Simulation summary

CsCl-type TiTc by DFT (PBEsol) -> average DOS within approximately ±0.2 eV of the Fermi level 0.806 states/eV per atom, mean Fermi velocity ⟨vF⟩ 6.130 10⁵ m/s, Voigt–Reuss–Hill shear modulus 84.11 GPa, Young's modulus (Voigt–Reuss–Hill average) 224.0 GPa, elastic constant C11 381.3 GPa, elastic constant C12 141.7 GPa
AlCu2 (Immm), on the lattice of NiCu2 by DFT-LDA -> average DOS within approximately ±0.2 eV of the Fermi level 0.228 states/eV per atom, mean Fermi velocity ⟨vF⟩ 11.62 10⁵ m/s
WRe (Pm-3m) by DFT (PBE) -> average DOS within approximately ±0.2 eV of the Fermi level 0.861 states/eV per atom
RuCoSi (F-43m) by r2SCAN meta-GGA -> average DOS within approximately ±0.2 eV of the Fermi level 0.666 states/eV per atom, mean Fermi velocity ⟨vF⟩ 4.723 10⁵ m/s, degree of spin polarisation around EF -6.12 %, largest single-site spin moment (m_max) 1.301 Bohr magnetons
fcc Ag, under 10 GPa by r2SCAN meta-GGA -> average DOS within approximately ±0.2 eV of the Fermi level 0.243 states/eV per atom, mean Fermi velocity ⟨vF⟩ 15.16 10⁵ m/s, intraband plasma frequency ωp (isotropic average) 9.664 eV, directionally averaged resistivity–mean free path product 8.102 10⁻¹⁶ Ω m²; vs experiment: Ag (Fm-3m) at ambient pressure: plasma energy 9.01 eV
TiAgAl₂ (P4/mmm) by DFT (PBE) -> average DOS within approximately ±0.2 eV of the Fermi level 0.565 states/eV per atom, mean Fermi velocity ⟨vF⟩ 3.703 10⁵ m/s
Li₂AuGe (F-43m) by DFT (PBEsol) -> average DOS within approximately ±0.2 eV of the Fermi level 0.255 states/eV per atom, mean Fermi velocity ⟨vF⟩ 9.859 10⁵ m/s, Voigt–Reuss–Hill shear modulus 35.79 GPa, Young's modulus (Voigt–Reuss–Hill average) 92.12 GPa, elastic constant C11 90.26 GPa, elastic constant C12 62.85 GPa
AuCu3-type YIn₃, (001) biaxial strain, ε = +1.5% by DFT (PBEsol) -> average DOS within approximately ±0.2 eV of the Fermi level 0.447 states/eV per atom, mean Fermi velocity ⟨vF⟩ 7.239 10⁵ m/s, intraband plasma frequency ωp (isotropic average) 6.263 eV, bare in-plane plasma frequency ωp,ab 6.079 eV, ωp ∥ c 6.615 eV, directionally averaged resistivity–mean free path product 11.71 10⁻¹⁶ Ω m²
TaAgCuAl (P4mm) by DFT-LDA -> average DOS within approximately ±0.2 eV of the Fermi level 0.295 states/eV per atom, mean Fermi velocity ⟨vF⟩ 6.449 10⁵ m/s
TaMoN₂ (Pmm2) by PBE+rVV10L -> average DOS within approximately ±0.2 eV of the Fermi level 0.396 states/eV per atom, mean Fermi velocity ⟨vF⟩ 4.360 10⁵ m/s
LaRhSi₃ (I4mm) by r2SCAN meta-GGA -> average DOS within approximately ±0.2 eV of the Fermi level 0.338 states/eV per atom, intraband plasma frequency ωp (isotropic average) 4.232 eV, bare in-plane plasma frequency ωp,ab 4.353 eV, ωp ∥ c 3.981 eV, directionally averaged resistivity–mean free path product 17.16 10⁻¹⁶ Ω m², bulk resistivity × MFP, basal plane 16.62 10⁻¹⁶ Ω m²
ZrTe (P-6m2) by PBE+SOC (remark: doubtful) -> average DOS within approximately ±0.2 eV of the Fermi level 0.138 states/eV per atom
IrCuAl₂ (P4/mmm) by DFT (PBE) -> average DOS within approximately ±0.2 eV of the Fermi level 0.280 states/eV per atom, intraband plasma frequency ωp (isotropic average) 5.483 eV, bare in-plane plasma frequency ωp,ab 4.993 eV, ωp ∥ c 6.350 eV, directionally averaged resistivity–mean free path product 13.16 10⁻¹⁶ Ω m², bulk resistivity × MFP, basal plane 17.32 10⁻¹⁶ Ω m²
AgZnP (F-43m) by DFT-LDA -> average DOS within approximately ±0.2 eV of the Fermi level 0.099 states/eV per atom
luzonite Cu₃AsS₄ by optB88-vdW (remark: doubtful) -> average DOS within approximately ±0.2 eV of the Fermi level 0.172 states/eV per atom
Zr2TaSbN4 (P-6m2) by DFT (PBE) -> average DOS within approximately ±0.2 eV of the Fermi level 0.389 states/eV per atom